We ran r2SCAN+rVV10 on the (211) La3Pt3Bi4 surface (I-43d) (outermost layer 2 Bi, subsurface Pt) and found that its vacuum work function is 4.3 eV.